{"compound": "tetragonal PtS", "space_group": "P4_2/mmc", "system": "-4.5% biaxial strain in the (100) plane", "method": "PET-MAD-S 1.6 (machine-learned potential)", "remark": "without LO-TO splitting", "highest-frequency Γ mode without LO–TO splitting [cm-1]": 538}